Simulation summary

rhombohedral MoW3O6 in No. 146 by MS2 (remark: doubtful: it includes the strain energy of another functional's geometry) → E_form -1.66 eV/atom
CuAl2Se3I in Cm by LDA → electron effective mass 0.16 m_0
Ba3Hf2O7 in I4/mmm, +0.75% biaxial strain in the (100) plane by PET-OMat-S (machine-learned potential) → volume 16.3 Å³/atom
orthorhombic MgZn2S2Se in No. 44, at the lattice parameters of CdZn2S2Se by r2SCAN → mean nearest-neighbour distance 2.413 angstrom, ⟨dNN⟩ (Mg site, 4-fold coordination) 2.519 angstrom
cubic ZrVW4 in No. 216 by HISS → calculated electronic band gap 0.00 eV
rhombohedral K2BaMo2O8 in No. 166 by MACE-MPA-0+D3(BJ) (machine-learned potential) (remark: without LO-TO splitting) → highest optical phonon frequency at Γ 859 cm^-1
cubic LiYAuIn in No. 216 by PBEsol → polycrystalline longitudinal sound velocity 4.107 km/s, isotropic aggregate VS 2.332 km/s, Debye temperature from elastic constants 287.7 K
rhombohedral CdZn2In2O6 in No. 160 by MACE-MPA-0 (machine-learned potential) → elastic stiffness coefficient c44 35.01 GPa, Voigt-Reuss-Hill Poisson ratio ν_VRH 0.363, polycrystalline longitudinal sound velocity 5.334 km/s, isotropic aggregate VS 2.475 km/s, Debye temperature from elastic constants 344.1 K